With PBEsol ΔSCF on r2SCAN+rVV10 geometries, we obtain for a C atom (in C10H28GeO2SbSi2; bonded to 3 H and Si; one of 6 alike) of the adsorbed product of the step O-Ge(OEt)3* + Sb(SiMe3)3 → O-Ge(OEt)2(Sb(SiMe3)2)* + SiMe3(OEt) (earlier: Ge(OEt)4 binds at O-H and loses OEt as EtOH) on SiO2(101) (α-cristobalite, single SiOH: 4.9 nm⁻²) (surface coverage 0.61 nm⁻²) (remark: not checked against measurements; the product may have lower forms; less sure, as electrons probably drifted into a level that the hole pulls down) a core-level C 1s binding-energy shift (relative to C bonded to 3 H and Si in gaseous Sb(SiMe3)3) of 0.13 eV.
Calculations on a C atom (bonded to H, C and 2 Co) of intact adsorbed dicobalt hexacarbonyl tert-butylacetylene on hydroxylated m-HfO2(-111) slab with 2.3 singly coordinated and 2.3 bridge-bonded OH groups per nm² of surface (surface coverage 0.76 nm⁻²) with HSE06 ΔSCF on r2SCAN+rVV10 geometries (remark: not checked against measurements; less sure, as electrons probably drifted into a level that the hole pulls down) yield a core-level C 1s binding-energy shift (relative to C bonded to H, C and 2 Co in gaseous CCTBA) of -0.20 eV.